DFT results

wurtzite GaN (space group P63mc), Mg on Ga's site next to Zn on Ga's site, charge 0, spin 1, about Cs symmetry by HSE (remark: probably depends on the cell's size) => net unpaired spin on all gallium atoms combined -0.09 electrons, net unpaired spin on all magnesium atoms combined 0.01 electrons, net unpaired spin on all nitrogen atoms combined 2.03 electrons, net unpaired spin on all zinc atoms combined 0.05 electrons